diffusion Monte Carlo on cohesion (with LDA's fixed nodes, against r2SCAN) run on SiPN₃ in Cc, monoclinic finished: cohesive energy correction ΔE_coh from diffusion quantum Monte Carlo = 0.02 eV atom⁻¹
diffusion Monte Carlo on cohesion (with LDA's fixed nodes, against r2SCAN) run on Be₄SiN₄ in Cm, monoclinic finished: cohesive energy correction ΔE_coh from diffusion quantum Monte Carlo = -0.15 eV atom⁻¹
diffusion Monte Carlo on cohesion (with LDA's fixed nodes, against r2SCAN) run on Si₂OF₆ in R3̄, rhombohedral finished: cohesive energy correction ΔE_coh from diffusion quantum Monte Carlo = 0.09 eV atom⁻¹
diffusion Monte Carlo on cohesion (with LDA's fixed nodes, against r2SCAN) run on barium cyanamide in I4/mcm, tetragonal finished: cohesive energy correction ΔE_coh from diffusion quantum Monte Carlo = -0.06 eV atom⁻¹